## marcasite-type ruthenium diantimonide, (100) face, film 12.0 angstroms in thickness
GGA-PBE results
work function: 4.53 eV

## Sn5Ge5H4, sheet, with Cl for the outermost H
PBE+D3(BJ) results
remark: doubtful
work function: 6.23 eV

## Ga₃PSb₂ (I-4m2), (100) face, film 6.3 angstroms in thickness
PBEsol+D3 results
remark: doubtful
work function: 4.65 eV

## LaRhSi₃ (I4mm), (100) face, film 8.5 angstroms in thickness
r²SCAN results
work function: 3.98 eV

## Mn3Al (Fm-3m), (110) surface, 8.1 Å film
GGA-PBE results
remark: not the ground state; doubtful
work function: 4.83 eV

## ThCu₂Ge₂ (I4/mmm), (100) face, film 4.1 angstroms in thickness
GGA-PBEsol results
work function: 4.24 eV

## Sn, (111) film, about 8 Å thick, with Sb for the outermost Sn
GGA-PBEsol results
work function: 4.55 eV

## In3GaN3As (P3m1), (11-20) surface, 8.9 Å film
GGA-PBEsol results
remark: doubtful
work function: 4.30 eV